Calculated properties

| formula | case | theory | remark | CBM weight on layer 2 from the bottom [%] | CBM weight on layer 3 from the bottom [%] |
|---|---|---|---|---|---|
| 3-layer stack of InSe in AbbA BaaB AbbA stacking | stacking written from the bottom layer up, anion sites capitalized | r2SCAN+rVV10 | not checked against measurements | 40 | 30 |
| a stack of α-In2Se3-type In2S3 (fourfold side up), α-In2Se3-type In2S3 (fourfold side down) and α-In2Se3-type In2S3 (fourfold side down) (bottom to top) in AcBbA BaAcB AbBcA stacking | sites lettered from the bottom, anions in capitals | rev-vdW-DF2 with spin-orbit coupling | not checked against measurements; rough, as the gap is nearly or fully closed | 11 | 80 |